We ran MVS on FeSn2 (I4/mcm) (+4.5% shear strain between [100] and [001]) and found that its net spin moment is 0.62 μB/atom. We ran mBEEF on Co₇PdNi₂ (P3m1) and found that its net spin moment is 1.44 μB/atom. We ran HSE on CsRbMnF5 (Pmmm) and found that its net spin moment is 0.50 μB/atom. When FeNiSn (F-43m) is calculated with GGA-PBEsol, the net spin moment is 1.11 μB/atom. When RbMgCrCl6 (P312) is calculated with HLE16, the net spin moment is 0.33 μB/atom. When Mn₄FePtNi₄ (P4/m) is calculated with PBEsol+SOC, the net spin moment is 2.04 μB/atom. When Zr₂Nb₃CrN₆ (P3m1) (ferromagnetic (0001) planes stacked antiferromagnetically) is calculated with GGA-PBEsol, the net spin moment is 0.00 μB/atom. When InRhCo₂C (P4/mmm) (using the MgRhCo₂C cell parameters) is calculated with rSCAN, the net spin moment is 0.49 μB/atom.